DFT results

At the a constant relaxation time in r2SCAN with spin-orbit coupling level, orthorhombic Rb2CuSb (rubidium copper antimonide) (Cmcm, no. 63) (temperature: 300, doping: 18) shows a S (CRTA, ne = 10¹⁸ cm⁻³, T = 300 K) of -409 μV K⁻¹ and a Seebeck coefficient at room temperature and a hole concentration of 10¹⁸ cm⁻³ in the constant relaxation time approximation of 683 μV K⁻¹.